{"compound": "CaHgMg4Si", "space_group": "P4/mmm, no. 123", "method": "r²SCAN", "width of the spectral range with hyperbolic behavior [eV]": 0.00, "C*ab": 11, "lightness in CIE L*a*b* colour space": 78, "a* value": 7, "b*": -8, "minimum plasma frequency over polarization directions [eV]": 3.91}
{"compound": "C4K", "space_group": "Immm, no. 71", "method": "r2SCAN+rVV10", "calculated band gap [eV]": 0.0}
{"compound": "Cu3S2Tl", "space_group": "P21/c, no. 14", "method": "r²SCAN", "net magnetization [μB/atom]": 0.0}
{"compound": "FeGdNi4", "space_group": "Cmmm, no. 65", "method": "r²SCAN", "ΔEf [eV per atom]": -0.3}
{"compound": "DyGa2Sn14(111) slab", "space_group": "F-43m, no. 216", "method": "r²SCAN", "surface energy γ [J/m2]": 0.6}
{"compound": "Cu2NaO4Y", "space_group": "I4/mmm, no. 139", "method": "r2SCAN+U", "cell volume per atom [Å³/atom]": 11}
{"compound": "Mg16Ni21O40", "space_group": "C2/m, no. 12", "system": "temperature: 300", "method": "r2SCAN+U", "Γ_4ph/Γ_total of heat-carrying phonons at 300 K (r2SCAN+U, BTE) [%]": 2.8, "r2SCAN+U BTE phonon MFP at 50% thermal conductivity accumulation at 300 K [nm]": 123.1}
{"compound": "BIrNa3", "space_group": "P4/nmm, no. 129", "method": "r2SCAN, for the best-conducting or the mean polarisation", "remark": "above a zero of ε1 at 3.32 eV that is too damped to count", "energy of the lowest-lying plasmon mode for the most conducting or the mean polarization [eV]": 8.57}
{"compound": "AlIn2N3", "space_group": "Cmc21, no. 36", "method": "r2SCANh", "calculated band gap [eV]": 2.0}
{"compound": "CdGeP2", "space_group": "Pna21, no. 33", "method": "r²SCAN", "bulk modulus B [GPa]": 73}
{"compound": "C2SiV4", "space_group": "Cmcm, no. 63", "method": "r²SCAN", "modulus of rigidity (G) [GPa]": 127, "E [GPa]": 324}
{"compound": "InSn2SbO8", "space_group": "Immm", "method": "r²SCAN", "cell volume per atom [Å³/atom]": 12}
{"compound": "CrTc2C2", "space_group": "P63/mmc", "method": "r²SCAN", "theoretical density [g/cm³]": 8.97, "decomposition energy (negative if stable) [meV per atom]": 49, "crystal binding energy relative to isolated atoms [eV per atom]": 6.25, "electronic density of states at the Fermi level N(EF) [per eV per atom]": 0.41}
{"compound": "ilmenite-type LiTaO3", "space_group": "R-3", "experiment": "LiTaO3 (R3c): density 7.4564 g/cm³ (single crystal)", "method": "r²SCAN", "theoretical density [g/cm³]": 7.01, "decomposition energy (negative if stable) [meV per atom]": 53, "crystal binding energy relative to isolated atoms [eV per atom]": 6.50}
{"compound": "N4O8Ta4TiZr(10-2) slab", "space_group": "P-1, no. 2", "method": "r²SCAN", "surface energy γ [J/m2]": 1.3}
{"compound": "C2K2Pd", "space_group": "P-3m1, no. 164", "method": "r²SCAN", "theoretical density [g/cm³]": 2.91, "decomposition energy (negative if stable) [meV per atom]": -25, "crystal binding energy relative to isolated atoms [eV per atom]": 4.27}
{"compound": "AlGaO4Si", "space_group": "Pna21, no. 33", "method": "r²SCAN", "ΔEf [eV per atom]": -2.6}
{"compound": "Ba3Sr2In2Se6", "space_group": "R-3m", "method": "HSE", "calculated lowest direct bandgap [eV]": 1.89}
{"compound": "Ba11Hg2Cd4Sb12", "space_group": "C2/m", "system": "temperature: 300", "method": "Boltzmann equation in PET-MAD, on a structure that the potential relaxed and DFT didn't", "average lattice thermal conductivity at 300 K from the Boltzmann transport equation with a machine-learned potential [W/mK]": 0.44, "orientation-averaged phonon thermal conductivity at 300 K excluding phonon-isotope scattering (BTE with MLIP force constants) [W/mK]": 0.44, "phonon ⟨Γ/ω⟩ at 300 K (MLIP, BTE) [%]": 3.41, "coherence (tunnelling) conductivity normalised to total κL at 300 K (BTE, MLIP force constants) [%]": 35.24, "τ_4ph⁻¹/τ_tot⁻¹ for heat-carrying phonons at T = 300 K (machine-learned potential, Boltzmann equation) [%]": 10.2, "phonon MFP at 50% of cumulative κL at 300 K from the Boltzmann transport equation with an MLIP [nm]": 6.1}
{"compound": "Mg3NSc2", "space_group": "P-3m1, no. 164", "method": "r²SCAN", "electrical resistivity of a square nanowire 8 nm wide at 300 K (r2SCAN) [μΩ·cm]": 32.3, "density × phonon-limited electrical resistivity at 300 K [μΩ cm g/cm³]": 63.4}
{"compound": "O3Ti2", "space_group": "Pbca, no. 61", "experiment": "O3Ti2 (R-3c): electronic permittivity 31.2 (in the basal plane, IR reflectance oscillator fit)", "method": "r2SCAN+U with independent particles and r2SCAN+U's gap", "spread in the absorption edge across light polarizations [eV]": 0.05, "high-frequency dielectric constant ε∞ in the independent-particle approximation": 6.84, "abs. coeff. (589 nm) [per μm]": 22.17, "maximum theoretical power conversion efficiency (PCE) of a solar absorber layer 30 nm thick [%]": 16.4}
{"compound": "PbLa2Ti4O12", "space_group": "Amm2", "method": "HSE", "clamped-ion dielectric permittivity ε(∞)": 5.38, "minimum optical phonon frequency at q = 0 [cm⁻¹]": 42, "highest zone-centre vibrational frequency including the LO shift [cm⁻¹]": 849}
{"compound": "Tl3VO4", "space_group": "P63", "method": "HSE", "calculated lowest direct bandgap [eV]": 3.48}
{"compound": "BaHgLi5Sb4Y(0001) slab", "space_group": "P3m1, no. 156", "method": "r²SCAN", "surface energy γ [J/m2]": 0.4}